With HSE06 (relaxed in HSE06), we obtain for substitutional F at the O site in a-InGaZnO with In:Ga:Zn = 1:1:4 (O site with bond lengths of 1.84, 1.88 Å (O–Ga) and 2.02, 2.25 Å (O–Zn) before defect formation, ε_F at the CBM, μ = ½E(F2) and ½E(O2)) (remark: a learned potential made the glass; not checked against measurements; one site in one model; includes a lasting rearrangement of the glass) a formation energy at charge +1 of -0.87 eV and a formation energy at charge -1 of 0.83 eV.

With PBEsol on r²SCAN geometries, we obtain for B on W's site in amorphous W2N (mean over sites) (remark: not checked against measurements; a learned potential made the glass; some hops differ from the host atom's; only 1 site gave a value; sites were chosen for an easy hop of the host's atom) a binding energy of the solute–V_W pair at neighbouring sites (positive = bound) of 0.11 eV and a vacancy-assisted diffusion activation energy measured from the W self-diffusion value (difference of migration barriers, less the binding to the vacancy) of -0.04 eV.